We ran ωB97M-V//ωB97X-D3(BJ) on gaseous NbMe2 (name: dimethylniobium) (remark: a ground state's spin is unsure) and found that its anion energy change on optimisation from the neutral molecule's geometry is -0.05 eV. We ran ωB97M-V//ωB97X-D3(BJ) on gaseous FeCl(CO)2 (name: dicarbonylchloroiron) (remark: a ground state's spin is unsure; spin-contaminated) and found that its anion energy change on optimisation from the neutral molecule's geometry is -0.42 eV. We ran ωB97M-V//ωB97X-D3(BJ) on gaseous Ru(acac) (name: (acetylacetonato)ruthenium) (remark: a ground state's spin is unsure; spin-contaminated) and found that its anion energy change on optimisation from the neutral molecule's geometry is -0.35 eV. When gaseous AsOF2 (name: difluorooxoarsenic) is calculated with ωB97M-V//ωB97X-D3(BJ), the anion energy change on optimisation from the neutral molecule's geometry is -0.35 eV. When gaseous LuCl (name: lutetium monochloride) is calculated with ωB97M-V//ωB97X-D3(BJ) (remark: more diffuse functions might bind the anion more), the anion energy change on optimisation from the neutral molecule's geometry is -0.03 eV. We ran ωB97M-V//ωB97X-D3(BJ) on gaseous HfH3 (name: hafnium trihydride) (remark: a ground state's spin is unsure; spin-contaminated) and found that its anion energy change on optimisation from the neutral molecule's geometry is -0.01 eV. We ran ωB97M-V//ωB97X-D3(BJ) on gaseous IrS3 (name: iridium trisulfide) (remark: spin-contaminated) and found that its anion energy change on optimisation from the neutral molecule's geometry is -0.07 eV.